formula & space group & case & theory & remark & result & experiment \\
\hline
Sc4BSb2 & I4/mmm & - & SCAN+rVV10 & - & density of states within about 0.2 eV of the Fermi level 0.657 states/eV per atom & - \\
Ni₇Cd & Fm3̄m & - & PBEsol & - & density 9.538 g/cm³; mean distance to the nearest neighbour 2.525 Å; lattice constant a 7.143 Å; mean distance from the Cd site to its 12 nearest neighbours 2.525 Å & - \\
Ba₂AuCuAs₂ & P6̄m2 & at a pressure of 6 GPa & r2SCAN & - & lattice constant a 4.377 Å; lattice constant c 8.765 Å; density 7.822 g/cm³; mean distance to the nearest neighbour 2.793 Å; shortest distance from Ba to its first shell of neighbours 3.325 Å; longest distance from Ba to its first shell of neighbours 3.365 Å & - \\
In₃Te₂S₂ & C2/m & - & r2SCAN & - & mean distance from the In site to its 6 nearest neighbours 2.863 Å & - \\
Pb4Zn4Se7Te & P3m1 & - & vdW-DF3-opt1 & doubtful: it includes the strain energy of another functional's geometry & formation energy -0.42 eV/atom & - \\
ZrAgIn & P6̄2m & - & WC & - & density of states within about 0.2 eV of the Fermi level 0.627 states/eV per atom & - \\
BaPb₂Te₃ & P3̄m1 & -1% (0001) biaxial strain & r2SCAN & - & volume 37.5 Å³/atom & - \\
Ti₂CuAl₂ & R3m & under uniaxial strain of -1% in the [0001] direction & r2SCAN & - & density of states within about 0.2 eV of the Fermi level 0.649 states/eV per atom; energy relative to the unstrained cell 1.109 meV/atom; uniaxial stress, positive in tension -2.334 GPa & - \\
Gd₂Zr₂O₇ & C2/m & - & SOGGA & - & hole mass (harmonic mean over directions) 1.673 m_e; largest spin moment on one atom 6.781 μB & - \\
NiGe₂ & C2/m & - & PBEsol & - & formation energy -0.19 eV/atom & - \\
TaRh & P21/m & - & HSE06 & - & density of states within about 0.2 eV of the Fermi level 0.505 states/eV per atom; mean Fermi velocity 5.922 10⁵ m/s; energy relative to the Pmma structure -27.19 meV/atom & - \\
Na2LuScTe4 & P2/m & - & PET-OMat-S (machine-learned potential) & without LO-TO splitting & highest zone-center phonon frequency 212 cm-1 & - \\
InAlS2 & Cm & - & HSE06 & - & volume 25.8 Å³/atom & - \\
BaAl2V2O8 & P-3 & - & SevenNet-l3i5 (machine-learned potential) & - & volume 16.7 Å³/atom & - \\
B2 CuZr & - & - & r2SCAN & - & density of states within about 0.2 eV of the Fermi level 1.388 states/eV per atom; mean Fermi velocity 2.926 10⁵ m/s & - \\
C₁₂H₁₆Cl₄N₂O₆Pt & P1̄ & at a pressure of 2 GPa & r2SCAN+SOC & - & theoretical band gap 1.42 eV & - \\
In₂HfBr₂I₄ & C2/m & - & OFR2 & - & theoretical band gap 2.14 eV & - \\
cubic PdSe₂ & - & - & HSE06 & - & density of states within about 0.4 eV of the Fermi level 0.466 states/eV per atom & - \\
Ba₂CoO₂Cl₂ & I4/mmm & at the lattice parameters of Sr₂CoO₂Cl₂ & PBEsol+DMFT & - & largest lasting moment of a d shell in the paramagnet 2.848 μB; largest instantaneous moment of a d shell 2.879 μB & - \\
bcc Ar & - & at a pressure of 6 GPa & HSE06+D3 & - & theoretical band gap 11.04 eV & Ar (solid, Fm-3m) at ambient pressure: band gap 13.85 eV (exciton series limit, solidified gas, electron energy loss) \\
InSiTe₃ & - & 2D sheet, biaxially strained in plane by +3% & HSE06 & doubtful: two programs disagree under PBEsol & mean electron effective mass 0.14 m_e & - \\
Ti₅ZnTl₂ & I4/mmm & - & LDA & doubtful: it includes the strain energy of another functional's geometry & formation energy -0.03 eV/atom & - \\
MgAgInSe2S & P1 & P1 order with 56% unlike pairs & PBEsol & - & formation energy -0.67 eV/atom & - \\
CrPt₆Au & P4/mmm & ferromagnetic (110) planes stacked antiferromagnetically & r2SCAN & - & volume 15.3 Å³/atom & - \\